First-principles data

Na2Al(OH)4Cl in P4/nmm by r2SCAN -> electron band mass 0.47 m_0
BaCrF5 in C2/c by r²SCAN+U -> m_h* along a 20 m_0, b-axis hole mass m_h,b 34 m_0
NaPuF5 in P-1 by r²SCAN shifted to the HSE06 gap -> photon energy hν at the 1 per micron onset of direct absorption 3.54 eV, computed absorption onset relative to the band gap 0.18 eV, photon energy hν at the 10 per micron onset of direct absorption 6.57 eV, absorption coefficient at 589 nm from direct transitions 0.00 per μm, photovoltaic efficiency limit of a 0.5 μm film from direct optical transitions 0.7 %
SrMgAsH in P4/nmm by r2SCAN -> electron band mass 0.39 m_0
W5MnIr6 in Immm by r2SCAN -> atomic volume 14.7 Å³/atom
SrPdAg2In in Imm2 by r2SCAN -> real part of the dielectric function at 633 nm -13, ε_2 at 633 nm 9.4
Sr3Ca4Sn3N2 in Cmmm by r2SCAN -> elastic constant C11 96.9 GPa, elastic constant C12 29.5 GPa, elastic constant C13 21.3 GPa, elastic constant C22 80.0 GPa, elastic constant C23 20.1 GPa, elastic constant C33 104 GPa
YRh2Si in P6_3/mmc by r2SCAN -> 400–700 nm absorption cross section per volume of a sphere in water in the small-particle limit 17 μm²/μm³, 700–1350 nm absorption cross section per volume of a sphere in water in the small-particle limit 3.5 μm²/μm³
Zr5Co4Ni in P4/mmm by r2SCAN -> largest spin magnetic moment in an atom-centered sphere 1.54 Bohr magnetons
Al2Si2O5(OH)4 in Cc by r²SCAN+rVV10 -> average volume of aluminum atoms by Bader partitioning 3.2 Å³, average volume of hydrogen atoms by Bader partitioning 2.4 Å³, average volume of silicon atoms by Bader partitioning 2.7 Å³, average volume of oxygen atoms by Bader partitioning 15.3 Å³
CuPuH2Cl8 in P-1 by r²SCAN+U+rVV10 -> size of the spin moment per copper atom with spin-orbit interaction included 0.59 Bohr magnetons, size of the spin moment per plutonium atom with spin-orbit interaction included 3.69 Bohr magnetons, net spin moment μ_S from a spin-orbit calculation 2.87 μB per formula unit
Mg3Ag6Ga2 in C2/m by r2SCAN -> 400–700 nm absorption cross section per volume of a sphere in water in the small-particle limit 12 μm²/μm³, 700–1350 nm absorption cross section per volume of a sphere in water in the small-particle limit 3.2 μm²/μm³